Computed values

CHOH on Cl-precovered Mo(110) (5.3 Cl/nm²), surface cell area 1.12 nm²; r2SCAN+rVV10//rev-vdW-DF2 (remark: the same calculation in rev-vdW-DF2 missed its lab check on clean surfaces); formation energy relative to CH4(g), H2O(g) and H2(g): 1.47 eV
an O vacancy near the interface of amorphous Al2O3 on bixbyite In2O3(001), 5.2 Å into the amorphous Al2O3 from interface 1, at a site bonded to 3 Al, Fermi level at the VBM of bixbyite In2O3, against O2 molecules; DFT-r2SCAN (remark: one site in one model; not checked against measurements); defect formation energy E_f for q = 0: 7.06 eV
H interstitial defect in the vicinity of the orthorhombic Hf0.5Zr0.5O2(100)/a-SiO2 interface, 0.9 Å into the amorphous SiO2 from interface 1, bonded to 1 O at charge +1, bonded to 1 Si at charge -1, Fermi level at the VBM of orthorhombic Hf0.5Zr0.5O2, against H2 molecules; DFT-r2SCAN (remark: one site in one model; not checked against measurements); defect formation energy E_f for q = +1: -2.91 eV; defect formation energy E_f for q = -1: 3.45 eV
Sc(C2H4)Cl2 on the mixed aluminum/scandium-terminated Al3Sc (111) surface; RPBE//rev-vdW-DF2 (remark: the same calculation in rev-vdW-DF2 missed its lab check); ΔE_form (ref. Sc(s), CH4(g), HCl(g), H2(g)): -1.96 eV
AlHCl on Cu(111); r2SCAN+rVV10//rev-vdW-DF2 (remark: the same calculation in rev-vdW-DF2 missed its lab check); formation energy referenced to solid aluminum and HCl gas: -1.97 eV
N on O's site in amorphous In-Ga-Zn oxide (In:Ga:Zn = 10:1:1), at an O site originally bonded to Ga at 1.87 Å, In at 2.19 Å, In at 2.31 Å, Fermi level at the conduction band minimum, against ½N2 and ½O2; DFT-HSE06 (remark: a learned potential made the glass; not checked against measurements, and a related check on crystals missed; a single hole may be bound too weakly; one site in one model); E^f (q = 0): 4.46 eV
Si2 on the mixed aluminum/nickel-terminated NiAl (110) surface; rev-vdW-DF2 (remark: this method missed its lab check); formation energy relative to SiH4(g) and H2(g): -0.20 eV
CHCCHCHCHC on Ir(111); rev-vdW-DF2 (remark: this method missed its lab check); formation energy relative to CH4(g) and H2(g): 5.26 eV
SiH2Br adsorbed on Si-terminated NbSi2(10-12); rev-vdW-DF2 (remark: this method missed its lab check; some starts fell apart, so it may be short-lived); formation energy relative to SiH4(g), HBr(g) and H2(g): -1.84 eV
CH3CCCCH2 adsorbed on Al/Rh-terminated RhAl(110); r2SCAN+rVV10//rev-vdW-DF2 (remark: the same calculation in rev-vdW-DF2 missed its lab check); formation energy relative to CH4(g) and H2(g): 6.42 eV
Cl_O in low-density a-InGaZnO4 (4.75 g/cm³), averaged over sites, Fermi level at EC, chemical potentials from ½Cl2 and ½O2; DD-PBE0 (remark: a learned potential made the glass; not checked against measurements; some of its traps are shallow in r2SCAN, and may ionise in a larger cell); E^f (q = -1): 1.17 eV
N on O's site in amorphous Ga-Zn oxide (Ga:Zn = 5:1), at an O site originally bonded to Ga at 1.80 Å, Ga at 1.83 Å, Zn at 2.03 Å, Fermi level at the conduction band minimum, against ½N2 and ½O2; DFT-r2SCAN (remark: a learned potential made the glass; not checked against measurements, and a related check on crystals missed; a single hole may be bound too weakly; one site in one model); E^f (q = 0): 4.84 eV
SiCl2OC(CH3)(CHC(CH3)(O)) adsorbed on Ni/Si-terminated NiSi(111); optB88-vdW//rev-vdW-DF2 (remark: the same calculation in rev-vdW-DF2 missed its lab check; the surface itself rearranges); formation energy, gas references CH4, H2O, SiH4, HCl and H2: 0.13 eV
CH3C(C)OH on Ru(0001); RPBE//rev-vdW-DF2 (remark: the same calculation in rev-vdW-DF2 missed its lab check); formation energy relative to CH4(g), H2O(g) and H2(g): 3.40 eV
near-interfacial oxygen vacancy in the SiO2/Si(110) system, 0.2 Å into the amorphous SiO2 from interface 1, site bonded to 2 Si, EF at the VBM of Si, vs. O2 molecules; DFT-HSE06 (remark: one site in one model; not converged with the cell's size; not checked against measurements); defect formation energy E_f for q = +2: 6.14 eV
Rh(CH2CHCH2) on Rh(111); r2SCAN+rVV10//rev-vdW-DF2 (remark: the same calculation in rev-vdW-DF2 missed its lab check; the slab's lower magnetic state isn't used); formation energy relative to Rh(s), CH4(g) and H2(g): 3.31 eV
BC adsorbed on Si-terminated NiSi2(111); rev-vdW-DF2 (remark: this method missed its lab check); formation energy relative to BH3(g), CH4(g) and H2(g): 2.11 eV
Al(N(CH3)2)(EtCp) adsorbed on Al/Ir-terminated IrAl(110); r2SCAN+rVV10//rev-vdW-DF2 (remark: the same calculation in rev-vdW-DF2 missed its lab check); ΔE_form (ref. Al(s), CH4(g), NH3(g), H2(g)): 6.01 eV
Ta(HBr)(NH2) adsorbate on an ε-TaN(10-11) slab with N termination; RPBE//rev-vdW-DF2 (remark: the same calculation in rev-vdW-DF2 missed its lab check); ΔE_form (ref. Ta(s), HBr(g), NH3(g), H2(g)): -0.33 eV
CH3CHCHC adsorbed on Si-terminated C49-TiSi2(021) (axes a < c < b); rev-vdW-DF2 (remark: this method missed its lab check); formation energy relative to CH4(g) and H2(g): 3.38 eV
Pt(CO)2 on the Si-terminated PtSi(011) surface (axes b < a < c); r2SCAN+rVV10//rev-vdW-DF2 (remark: the same calculation in rev-vdW-DF2 missed its lab check); ΔE_form (ref. Pt(s), CH4(g), H2O(g), H2(g)): 3.29 eV
O interstitial in an amorphous Ga-Zn mixed oxide (Ga:Zn = 2:1 by moles of metal), at a site where it rests at charge 0 as a peroxide ion, with O bonded to Ga at 1.94 Å, Ga at 1.96 Å, and O bonded to Ga at 1.89 Å, Zn at 2.33 Å, Fermi level at the conduction band minimum, against ½O2; DFT-r2SCAN (remark: a learned potential made the glass; not checked against measurements, and a related check on crystals missed; a single hole may be bound too weakly; one site in one model); E^f (q = -1): -0.91 eV
CH3C(CH)CH2 on W(110); optB88-vdW//rev-vdW-DF2 (remark: the same calculation in rev-vdW-DF2 missed its lab check); formation energy relative to CH4(g) and H2(g): 1.81 eV
two H trapped at one O vacancy in amorphous In–Ga–Zn–O with an In:Ga:Zn cation ratio of 4:2:3, averaged over sites, Fermi level at EC, chemical potentials from ½O2 and ½H2; DD-PBE0 (remark: a learned potential made the glass; not checked against measurements); E^f (q = +2): 2.94 eV; E^f (q = 0): 3.82 eV
interstitial O in a non-crystalline In-Ga-Zn mixed oxide (In:Ga:Zn = 3:1:1 by moles of metal), peroxide site, bond lengths at q = 0: O–In 2.19 and 2.25 Å on one end, O–Zn 2.05 Å and O–In 2.23 Å on the other, EF = EC, μ_O = ½E(O2); DFT-HSE06 (remark: a learned potential made the glass; not checked against measurements, and a related check on crystals missed; one site in one model); E^f (q = 0): 0.88 eV
N_O defect in amorphous Ga2O3, O site, d(Ga–O) = 1.83, 1.93, 1.95 Å in the defect-free cell, EF = E_CBM, chemical potentials from ½N2 and ½O2; DFT-r2SCAN (remark: a learned potential made the glass; not checked against measurements, and a related check on crystals missed; a single hole may be bound too weakly; one site in one model); E^f (q = 0): 4.65 eV
Mo(CO)3 adsorbate on a Mo/Si-terminated (110) slab of tetragonal MoSi2; r2SCAN+rVV10//rev-vdW-DF2 (remark: the same calculation in rev-vdW-DF2 missed its lab check); ΔE_form (ref. Mo(s), CH4(g), H2O(g), H2(g)): 4.96 eV
H interstitial in an amorphous In-Zn mixed oxide (In:Zn = 1:3 by moles of metal), mean over 3 sites with 3 Zn around the site, Fermi level at the conduction band minimum, against ½H2; DFT-HSE06 (remark: a learned potential made the glass; not checked against measurements; some of its traps are shallow in r2SCAN, and may ionise in a larger cell); E_f (q = -1, hydride only at q = -1): 1.46 eV
CH2C on the mixed cobalt/silicon-terminated CoSi2 (110) surface; optB88-vdW//rev-vdW-DF2 (remark: the same calculation in rev-vdW-DF2 missed its lab check); formation energy relative to CH4(g) and H2(g): 2.33 eV
CH2OH on CsCl-structured RuSi(110), mixed Ru/Si termination; RPBE//rev-vdW-DF2 (remark: the same calculation in rev-vdW-DF2 missed its lab check); formation energy relative to CH4(g), H2O(g) and H2(g): 2.11 eV
O adatom on Ni(111); rev-vdW-DF2 (remark: this method missed its lab check); formation energy relative to H2O(g) and H2(g): -0.05 eV
nitrogen incorporated in place of oxygen in an amorphous In-Ga-O network (In-to-Ga ratio of 3 to 1), O site with Ga–O = 1.85 Å and In–O = 2.17, 2.31, 2.32 Å before defect formation, EF = E_CBM, chemical potentials from ½N2 and ½O2; DD-PBE0 (remark: a learned potential made the glass; not checked against measurements, and a related check on crystals missed; one site in one model; includes a lasting rearrangement of the glass); E^f (q = +1): 5.42 eV